scalar-relativistic PBE0 gives an isolated neutral Zn–Cs atom pair (lowest state found, impact parameter b = 0, vs. E<sub>cm</sub>) (remark: not checked against measurements) a distance of closest approach (at 1000 eV) of 0.650 Å and a distance of closest approach (at 3000 eV) of 0.4625 Å.
scalar-relativistic ωB97M-V gives an isolated pair of neutral Na and Cs atoms (lowest electronic state found, head-on collision, by centre-of-mass energy) (remark: not checked against measurements) a distance of closest approach (at 1 eV) of 2.425 Å, a distance of closest approach (at 3 eV) of 2.102 Å, a distance of closest approach (at 10 eV) of 1.725 Å, a distance of closest approach (at 30 eV) of 1.378 Å, a distance of closest approach (at 100 eV) of 1.023 Å and a distance of closest approach (at 300 eV) of 0.772 Å.
scalar-relativistic r²SCAN predicts that an isolated neutral B–I atom pair (lowest state found, impact parameter b = 0, vs. E<sub>cm</sub>) (remark: not checked against measurements) has a distance of closest approach (at 1 eV) of 1.577 Å, a distance of closest approach (at 3 eV) of 1.511 Å, a distance of closest approach (at 10 eV) of 1.364 Å, a distance of closest approach (at 30 eV) of 1.159 Å, a distance of closest approach (at 100 eV) of 0.872 Å and a distance of closest approach (at 300 eV) of 0.630 Å.
scalar-relativistic r²SCAN gives an isolated neutral Br–Ag atom pair (lowest state found, impact parameter b = 0, vs. E<sub>cm</sub>) (remark: not checked against measurements) a distance of closest approach (at 1000 eV) of 0.655 Å and a distance of closest approach (at 3000 eV) of 0.467 Å.
scalar-relativistic MP2 predicts that an isolated neutral As–Os atom pair (lowest state found, impact parameter b = 0, vs. E<sub>cm</sub>) (remark: not checked against measurements; lacks spin-orbit coupling, which matters here) has a distance of closest approach (at 1 eV) of 1.755 Å, a distance of closest approach (at 3 eV) of 1.692 Å, a distance of closest approach (at 10 eV) of 1.561 Å, a distance of closest approach (at 30 eV) of 1.387 Å, a distance of closest approach (at 100 eV) of 1.141 Å and a distance of closest approach (at 300 eV) of 0.907 Å.
scalar-relativistic LDA gives an isolated neutral Al–Ge atom pair (lowest state found, impact parameter b = 0, vs. E<sub>cm</sub>) (remark: not checked against measurements) a distance of closest approach (at 1000 eV) of 0.4665 Å and a distance of closest approach (at 3000 eV) of 0.3102 Å.
scalar-relativistic LDA gives a homonuclear pair of neutral gallium atoms in isolation (lowest state found, impact parameter b = 0, vs. E<sub>cm</sub>) (remark: not checked against measurements) a distance of closest approach (at 1 eV) of 1.772 Å, a distance of closest approach (at 3 eV) of 1.667 Å, a distance of closest approach (at 10 eV) of 1.474 Å, a distance of closest approach (at 30 eV) of 1.249 Å, a distance of closest approach (at 100 eV) of 1.001 Å and a distance of closest approach (at 300 eV) of 0.792 Å.
scalar-relativistic MP2 gives an isolated neutral B–Hf atom pair (lowest state found, impact parameter b = 0, vs. E<sub>cm</sub>) (remark: not checked against measurements; lacks spin-orbit coupling, which matters here) a distance of closest approach (at 3 eV) of 1.426 Å, a distance of closest approach (at 30 eV) of 1.046 Å, a distance of closest approach (at 100 eV) of 0.816 Å and a distance of closest approach (at 300 eV) of 0.608 Å.